At the r2SCAN+rVV10 shifted to the HSE06 gap level, Dy3TmS6 (R-3) shows a refractive index in the long-wavelength limit of 2.34, a high-frequency dielectric constant of 5.48, a 589 nm refractive index of 2.46, a birefringence in the long-wavelength limit of 0.034, an optical birefringence at 589 nm of 0.035 and an Abbe number (ν_d) of 16.